{"compound": "clean Si(111)-2×2 with adatoms", "system": "band of the scissor of SiH2 bonded to Cl and Si (one mode per cell) at the reacting site after the step SiH2Cl2(g) → SiH2Cl* + Cl* (at an adatom and the nearest rest atom (bare Si and bare Si)), computational cell 1.5 nm² in area", "method": "DFT (PBEsol)", "remark": "not checked against measurements; the product may have lower forms", "out-of-plane IR intensity per cell [km/mol]": 11}
{"compound": "OH-terminated amorphous SiO2 (4.1 OH nm⁻²)", "system": "band of the Si-O stretch of OH bonded to Si (mixed with the motion of the slab's own bonds; the higher in wavenumber of 2 such; one mode per cell) at the reacting site before the step O-H* + SiPh(OMe)3 → O-SiPh(OMe)2* + MeOH, computational cell 1.5 nm² in area", "method": "rev-vdW-DF2", "remark": "not checked against measurements; one small patch, and a learned potential made the glass", "out-of-plane IR intensity per cell [km/mol]": 48}